With GGA-PBEsol, we obtain for TaMoW₂ (P2/m, #10) a ⟨dNN⟩ (Mo site, 8-fold coordination) of 2.744 Å.
With PW91, we obtain for CoIn₂ (C2/c, #15) (remark: doubtful: it includes the strain energy of another functional's geometry) a formation energy of 0.03 eV/atom.
Calculations on CuGaSeTe (I2₁2₁2₁, #24) (+3% (001) biaxial strain, out-of-plane dimension fixed) with PET-MAD-S 1.6 (machine-learned potential) yield a strain energy per atom of 15.93 meV/atom and a ⟨σ∥⟩ (tension positive) of 3.264 GPa.
With GGA-PBEsol, we obtain for CdSiN₂ (R3m, #160) (cell parameters taken from ZnSiN₂) a theoretical direct gap Eg,dir of 0.152 eV.
With GGA-PBE, we obtain for SrAl₂Si₂ (P-3m1, #164) a formation energy of -0.30 eV/atom.
Calculations on Sn2Si7C (P1) (-2.4% biaxial strain in the (001) plane) with GGA-PBEsol (remark: doubtful: it relaxed to a cell whose proportions differ from the given one's by over 8%) yield a strain energy per atom of 11.28 meV/atom and a ⟨σ∥⟩ (tension positive) of -3.449 GPa.
With PET-OMAD-S (machine-learned potential), we obtain for La₂Sc₂Si₃ (P-6m2, #187) a formation energy of -0.35 eV/atom.
Calculations on In₃Ga₂P₃As₂ (R3m, #160) with B3LYP yield a theoretical VBM–CBM gap of 1.09 eV.
With GGA-PBE, we obtain for Nb₃N₂ (R-3m, #166) a volume per atom of 12.6 Å³ per atom.
Calculations on Ge₅C₃ (P-43m, #215) with GFN1-xTB (tight binding) (remark: without LO-TO splitting) yield a highest phonon wavenumber at q = 0 (without LO–TO splitting) of 509 1/cm.
With PBE+D3(BJ), we obtain for TiZr2TaSe8 (C2/m) (-1.5% biaxial strain in the (100) plane) a strain energy per atom of 4.496 meV/atom and a ⟨σ∥⟩ (tension positive) of -2.175 GPa.
Calculations on MgZn₂S₂Se (P3m1, #156) (P = 2 GPa) with GGA-PBE yield a volume per atom of 21.5 Å³ per atom.